{"formula": "Nb1 O1 Zr3", "sg": "P4/mbm, no. 127", "xc": "r²SCAN", "ΔE_f [eV per atom]": -1.1}
{"formula": "F8 Mn3 Tl2", "sg": "C2/m, no. 12", "xc": "r2SCAN+U", "ΔE_f [eV per atom]": -2.6}
{"formula": "Ge3 Li4 O10 Si1", "sg": "P1, no. 1", "xc": "r²SCAN", "ΔE_f [eV per atom]": -2.2}
{"formula": "Pd5 Pt2", "sg": "C2/m, no. 12", "xc": "r2SCAN+rVV10", "ΔE_f [eV per atom]": 0.0}
{"formula": "Ga1 Ni3 Sc4", "sg": "R-3m, no. 166", "xc": "r²SCAN", "ΔE_f [eV per atom]": -0.5}
{"formula": "Ac1 Ge2", "sg": "I4_1/amd, no. 141", "xc": "r²SCAN", "ΔE_f [eV per atom]": -0.7}
{"formula": "KAlSb4", "sg": "Pnma", "xc": "HSE", "ΔE_f [eV per atom]": -0.3}
{"formula": "Co1 Nb3 S6", "sg": "P6_322, no. 182", "xc": "r²SCAN", "ΔE_f [eV per atom]": -1.2}